Calculated properties

- SbGaN2 (R-3m): SevenNet-0 (machine-learned potential) lowest optical phonon at the zone centre (negative if imaginary) -375.3 cm⁻¹
- strontium molybdate (I4/mcm): DFT (PBEsol) formation energy -2.58 eV/atom [observed: SrMoO4 (I41/a): formation enthalpy = -1561.1 kJ/mol (298 K)]